DFT results

Calculations on an Ir dopant on an Al site (IrAl) in alpha-aluminum oxide in No. 167 (net spin moment: 3 μB for charge +3, 2 μB for charge +2) with DFT (r2SCAN) (remark: one charge would lose its carrier to a band; such barriers missed their lab check, and real ones can be far lower) yield a hole capture barrier Eb (classical, CCD, initial charge state q = +2) of 0.30 eV.